CaTaIr(100) [P4/nmm], 4.5 Å film by PET-MAD-S 1.6 (machine-learned potential) → γ$_{surf}$ 1.5 J/m2
Sr$_3$Mg$_2$ [P4/mbm], lanthanum-on-strontium substitution (LaSr) (14-fold site), 1 in 24 by DFT (r2SCAN) → energy of substitution 0.5 eV
Ta2V3W [R-3m] by DFT (r2SCAN) → lattice constant a 5.074 Å, unit-cell parameter c 12.50 Å
Cu$_2$PdCo$_4$Pt [P4/mmm] by hybrid DFT (HSE06) → net spin moment 1.1 μ_B/atom
La$_2$RuCo$_3$(10$\bar{1}$0) [P6$_3$/mmc], 4.4 Å film by PET-OMat-S (machine-learned potential) → γ$_{surf}$ 0.8 J/m2
Ru$_4$Ir$_4$Co, (100) surface slab, about 8 Å thick (on the ordered crystal's own axes), with Cu for the outermost Ir by DFT (r2SCAN) (remark: doubtful) → work function 4.4 eV
InSiTe$_3$ [P$\bar{3}$1m], rhenium-on-silicon substitution (ReSi), 16.7% Re by r2SCAN+rVV10 → lattice constant a 7.087 Å, unit-cell parameter c 7.182 Å, average bond length at the dopant site (4 nearest neighbors) 2.478 Å, relative variation of the volume per atom -0.124 %
Zr$_3$Mn$_2$Zn(101) [P4/mmm], 6.0 Å film by DFT (PBEsol) → work function 3.7 eV
Bi2OS2 [P4/nmm] by rev-vdW-DF2 → median of the optical transition energies 2.881 eV
IrCo$_8$(001) [I4/mmm], 3.5 Å film by HSEsol → calculated VBM–CBM gap 0.0 eV
Sc5NO5 [C2/m], (100) surface, 9.4 Å film by DFT (r2SCAN) → density of states N(E) averaged over approximately E$_F$ ± 0.2 eV 0.512 states/eV per atom
CdZn$_3$O$_4$(100) [I$\bar{4}$2m], 11.7 Å film by AM05 → E$_{vac}$ − E$_{CBM}$ 5.8 eV
Zr$_2$VN$_2$(100) [C2/m], 9.0 Å film by DFT (r2SCAN) → density of states N(E) averaged over approximately E$_F$ ± 0.2 eV 0.342 states/eV per atom, spin polarization P close to the Fermi level 12.35 %
Cd$_2$ZnS$_2$Se [R3], tellurium-on-selenium substitution (TeSe) (next to 4 Cd), 1 in 4 by DFT (PBEsol) → energy of substitution 0.8 eV
LaPdZn$_{11}$ [P$\bar{1}$], mercury-on-zinc substitution (HgZn) (next to 1 Pd and 9 Zn), 1 in 22 by DFT (PBEsol) → energy of substitution 0.2 eV
Ti$_3$Ir$_2$Sn$_3$ [P$\bar{6}$2m], zirconium-on-titanium substitution (ZrTi), 1 in 9 by DFT (PBEsol) → energy of substitution -0.1 eV